{"formula": "V₃NiO₈", "sg": "Cm", "xc": "DFT (LDA)", "electronic density of states near the Fermi level (within about 0.4 eV) [states/eV per atom]": 0.456, "spin polarization near EF [%]": 5.56, "largest atomic spin magnetic moment [μB]": 1.060}
{"formula": "CaCu₄As₂", "sg": "R3̄m", "case": "+3.6% shear strain between [11-20] and [1-100]", "xc": "DFT (r2SCAN)", "electronic density of states near the Fermi level (within about 0.2 eV) [states/eV per atom]": 0.185, "strain energy [meV/atom]": 3.268, "shear stress [GPa]": 1.832}